Crystal & Symmetry & Method & Product of resistivity and electron mean free path along the least favourable axis [×10⁻¹⁶ Ω m²] \\
\hline
NiSrAs$_{2}$ & Cmcm & r2SCAN & 50.7 \\